Formula	Case	Method	EA [eV]
bismuth telluride Bi₂Te₃	ultrathin sheet	r²SCAN	4.43
Sb2Se2Te	sheet, +2.25% uniaxial strain in its plane, at right angles to a shortest lattice vector	PBE	4.91
aluminum chloride AlCl₃	ultrathin sheet, under an in-plane biaxial strain of +3%	PBE	2.92
lithium niobium chloride LiNbCl₆	ultrathin sheet	r²SCAN	5.33
CrGaS₂Cl₂	ultrathin sheet, in the unit cell of CrGaS₂Br₂	RPBE	6.13
magnesium calcium chloride MgCaCl₄	ultrathin sheet	AM05	2.71
P₂Te₂S	ultrathin sheet	PBE+rVV10L	3.87
GeS₂	ultrathin sheet, under an in-plane biaxial strain of -0.8%	HSE06	3.76
Mg₄I₅Br₃	ultrathin sheet, under an in-plane biaxial strain of +3%	PBE	2.97
vanadium rhenium sulfide VReS₄	ultrathin sheet, uniaxially strained by +1.5% along a shortest lattice vector	HSE06	4.52
tungsten selenide WSe₂	ultrathin sheet, in the unit cell of WS₂	LDA	3.78
SnGeSSe	ultrathin sheet, uniaxially strained by +2% along a shortest lattice vector	PW91	3.70